Task: estimate the HSE06 on r2SCAN geometries result for an O atom (bonded to 1 Ga and 3 Zn; 3.09 Å from the defect) at an O vacancy holding one H (charge +1; as H on metal; the missing O was bonded to 2 Ga and 1 Zn; nearest metals Ga at 1.8 Å, Ga at 1.9 Å, Zn at 2.6 Å, Zn at 2.9 Å and Ga at 3.3 Å) in amorphous Ga-Zn oxide (Ga:Zn = 1:1) (remark: such values missed their lab check; a learned potential made the glass).
Answer: ¹⁷O quadrupolar coupling constant C_Q 2.13 MHz